[DFT (PBEsol)] InGa4BSb6 (P3m1, trigonal): heat of formation = 0.08 eV atom⁻¹
[DFT (r2SCAN)] TaMoCN (Pmn21): DOS near E_F (about ±0.2 eV) = 0.350 states/eV per atom